First-principles data

GGA-PBEsol gives the point defect Fe_Co in orthorhombic Li2CoCl4 (Cmmm) (1/4 substitution) (remark: doubtful: the cells may be in different spin or electronic states, so their differences needn't come from the stated change) a ΔV/V (per-atom volumes) of -0.922 %. GGA-PBEsol predicts that the point defect W_Zr in trigonal HfZrVN3 (P3m1) (1/4 substitution) (remark: doubtful) has a ΔV/V (per-atom volumes) of -1.031 %. GGA-PBE predicts that the point defect Nb_V in trigonal Ti2VCN2 (P-3m1) (1/4 substitution) (remark: doubtful) has a ΔV/V (per-atom volumes) of 2.158 %. GGA-PBEsol gives the point defect Bi_Si (site 3 of 3) in monoclinic Si3Ge3N8 (Pm) (1/6 substitution) (remark: doubtful) a ΔV/V (per-atom volumes) of 5.027 %.